Computed values

When a neutral nickel vacancy defect in a sheet of NiO2 (supercell of 36 atoms at an in-plane biaxial strain of -1.5%) is calculated with PBEsol, the total spin moment ms of the cell is 4 μB and the highest spin moment of any atom is 0.454 μB.

We ran revPBE+D3(BJ) on a sheet of SnZnSe2 in R3m (2 layers) and found that its calculated energy band gap is 0.61 eV.